Computed values

Calculations on methanol on clean Al(111) (molecular adsorbate, areal density 0.91 nm⁻²) with rev-vdW-DF2 (remark: the same calculation in r2SCAN+rVV10 missed its lab check) yield an E_ads (negative for stable adsorption) of -0.52 eV. With RPA@PBEsol//r²SCAN+rVV10, we obtain for SiMe3(OMe) adsorbed on bare Si(100), with buckled dimers (p(2×2)) (molecular adsorbate, areal density 0.85 nm⁻²) (remark: not checked against measurements; at best metastable, as a reacted form is lower in r2SCAN+rVV10) an E_ads (negative for stable adsorption) of -1.16 eV. With rev-vdW-DF2, we obtain for the cyclic adsorbate cyclo[CH₂CH₂CH₂CH₂CH₂CH₂] on a Rh(111) slab (remark: this method missed its lab check) an adsorption energy (negative values indicate binding) of -0.73 eV and a formation energy relative to CH₄(g) and H₂(g) of 3.08 eV. With r²SCAN+rVV10, we obtain for atomic Cl adsorbed on fluorinated α-Al2O3(0001), with 15.3 bridging F per nm² (coverage 0.73 per nm²) (remark: not checked against measurements) an E_ads (negative for stable adsorption) of -0.14 eV and an adsorption energy with respect to 1/2 Cl₂(g) of 1.17 eV. With RPBE-D3//r²SCAN+rVV10, we obtain for SiCl2 adsorbed on hydroxylated anatase TiO2(001), with 4.7 terminal OH per nm² (coverage 0.78 per nm², intact) (remark: not checked against measurements; the gap nearly closes, so it's sensitive to the cell and method; the real surface's reconstruction is left out; a bond of the surface opens) an E_ads (negative for stable adsorption) of -2.76 eV. Calculations on SiCl₃CH₂CHCH₂ adsorbate on Ni-terminated δ-Ni₂Si(100) (lattice axes b < a < c) with optB88-vdW//rev-vdW-DF2 (remark: the same calculation in rev-vdW-DF2 missed its lab check) yield an adsorption energy (negative values indicate binding) of -1.76 eV and an E_f (vs. CH₄(g), SiH₄(g), HCl(g), H₂(g)) of -1.45 eV. With ωB97M-V//r²SCAN+rVV10, we obtain for nitrogen atom adsorbed on an amorphous HfO₂ film surface with 6.7 × 10¹⁴ OH/cm² (adsorbate loading of 0.84 per nm²) (remark: not checked against measurements; one small patch, and a learned potential made the glass; a bond of the surface opens) an E_ads (negative for stable adsorption) of -1.45 eV and an adsorption energy with respect to 1/2 N₂(g) of 3.55 eV. With rev-vdW-DF2//r²SCAN+rVV10, we obtain for SiHMe3 adsorbed on α-cristobalite SiO2(101) with 4.9 Si-CH3 per nm² (molecular adsorbate, areal density 0.61 nm⁻²) (remark: not checked against measurements) an E_ads (negative for stable adsorption) of -0.28 eV. With r²SCAN+rVV10//rev-vdW-DF2, we obtain for CH3CCC(CH3)O adsorbed on Mo(110) (remark: the same calculation in rev-vdW-DF2 missed its lab check) an adsorption energy (negative values indicate binding) of -5.38 eV and a formation energy E_f with respect to gaseous CH₄, H₂O and H₂ of 2.92 eV. Calculations on N₂H₄ on AlN(0001), top Al atoms three-quarters NH₂-terminated and one-quarter NH₃-terminated (molecular adsorbate, areal density 1.00 nm⁻²) with RPBE-D3//r²SCAN+rVV10 (remark: not checked against measurements; the slab has an unscreened polarization field) yield an E_ads (negative for stable adsorption) of -0.36 eV. With rev-vdW-DF2, we obtain for Cu(acac)2 adsorbed on Al-terminated θ-CuAl2(001) precovered with 5.5 CH3 per nm² (1.83 nm² cell, acac: acetylacetonate) (remark: this method missed its lab check on clean surfaces; a bond is so stretched that an adsorbate may be little more than its pieces; the layer rearranges into a higher form than its reference, and a lower one may exist) an adsorption energy (negative values indicate binding) of -3.42 eV. Calculations on Al(CH₃)₃ on the γ-TiAl(110) surface terminated by Al with rev-vdW-DF2 (remark: this method missed its lab check; some starts fell apart, so it may be short-lived) yield an adsorption energy (negative values indicate binding) of -0.98 eV and a formation energy relative to Al(s), CH₄(g) and H₂(g) of 1.03 eV. Calculations on TiCl₄(ads) on clean Ta(110) (molecular adsorbate, areal density 0.81 nm⁻²) with vdW-DF2 (remark: the same calculation in r2SCAN+rVV10 missed its lab check) yield an E_ads (negative for stable adsorption) of -2.17 eV. With r²SCAN+rVV10, we obtain for Ti(NMe2)4 adsorbed on Ru(0001), with a full layer of H in fcc hollows (molecular adsorbate, areal density 0.99 nm⁻²) (remark: not checked against measurements; at best metastable, as a reacted form is lower in r2SCAN+rVV10) an E_ads (negative for stable adsorption) of -0.96 eV. Calculations on thiophene adsorbed on bare RuAl(110) (molecular adsorbate, areal density 1.00 nm⁻²) with vdW-DF2 (remark: the same calculation in r2SCAN+rVV10 missed its lab check; at best metastable, as a reacted form is lower in r2SCAN+rVV10) yield an E_ads (negative for stable adsorption) of -0.76 eV. With rev-vdW-DF2, we obtain for GeH₄ adsorbed on bare TiSi₂(001), Strukturbericht type C54 (molecular adsorbate, areal density 0.64 nm⁻²) (remark: not checked against measurements; partly dissociated, with a bond stretched by over 18%; the thin slab distorts; the surface is metastable, as it has a lower form; at best metastable, as a reacted form is lower in r2SCAN+rVV10) an E_ads (negative for stable adsorption) of -0.52 eV.